r2SCAN+U predicts that MnO$_{5}$P in #62 has a magnetic moment of 0.00 Bohr magnetons per atom.
r2SCAN+rVV10 predicts that Ag$_{2}$Te in #227 has a magnetic moment of 0.00 Bohr magnetons per atom.
r2SCAN+U gives MnGeO$_{4}$ in #65 a magnetic moment of 0.00 Bohr magnetons per atom.
r²SCAN gives GaVFe$_{2}$ in #225 a magnetic moment of 0.00 Bohr magnetons per atom.
r2SCAN+rVV10 gives AlSiAs$_{4}$Te$_{3}$ in #147 a magnetic moment of 0.00 Bohr magnetons per atom.
r²SCAN gives Ga$_{5}$CoTi in #123 a magnetic moment of 0.00 Bohr magnetons per atom.
r2SCAN+U+rVV10 predicts that Cu$_{23}$O$_{12}$ in #164 (remark: the magnetic order is undecided) has a magnetic moment of 0.03 Bohr magnetons per atom.
HSE predicts that clinopyroxene MnNaGe$_{2}$O$_{6}$ (remark: the magnetic order is undecided) has a magnetic moment of 0.40 Bohr magnetons per atom.